We ran r2SCAN+rVV10 on the reaction O-Ni(acac)* + H2 → O-NiH* + Hacac (co-reactant's ligand exchange; following O-H* + Ni(acac)2 → O-Ni(acac)* + Hacac; the grafted Ni is bonded to one O and one OH of the surface) on α-cristobalite SiO₂(101) with 4.9 single Si-OH groups per nm² (1.63 nm² cell) (remark: this method missed its lab check on barriers) and found that its barrier height referenced to the adsorbed state is 1.42 eV, its TS energy vs. separated reactants is 1.33 eV, its E_b,rev referenced to the adsorbed products is 0.26 eV and its overall reaction barrier, maximum energy rise from any state to a subsequent state, including product desorption is 2.23 eV.
When an excess boron atom in a-Ta₄N₅ (in one cell, at the highest saddle of the easiest endless path, with nearby atoms N 1.43, Ta 2.16, Ta 2.28, Ta 2.52, Ta 2.64 Å away) is calculated with DFT (r2SCAN) (remark: a learned potential made the glass; no mode is imaginary here, as the unstable one also moves the host), the lowest of the three B vibrational frequencies with host atoms fixed is 259 cm⁻¹, the partial-Hessian vibrational frequency (only the B atom displaced, middle of three modes) is 431 cm⁻¹ and the highest of the three normal-mode frequencies of boron in a rigid host is 992 cm⁻¹.